{"formula": "CaZrSiGeO7", "sg": "P1", "xc": "DFT-HSE06", "remark": "doubtful: it includes the strain energy of another functional's geometry", "energy of mixing from CaZrSi2O7 and CaZrGe2O7 in the C2 structure [meV/atom]": 1.525}